The etch step (*N)2(*NH)Sn(NH2) + HF(g) + H2O(g) → (*N)2(*NH)SnF + H2O(g) + NH3(g) (HF replacing NH2, with H2O as the proton's relay; Sn in place of the reacting Si atom) on (0001) face of beta-Si3N4 carrying 6.0 NH2 and 6.0 NH groups per square nanometer (simulation cell of 1.50 nm²) was studied in r²SCAN+rVV10 (remark: not checked against measurements), where its energy of co-adsorption of both molecules prior to reaction (exothermic negative) equals -1.43 eV, its overall reaction energy (isolated reactants to isolated products) equals -0.67 eV, its reaction energy before product desorption (relative to isolated reactants) equals -1.62 eV and its energy change on desorption of both gaseous product molecules equals 0.95 eV.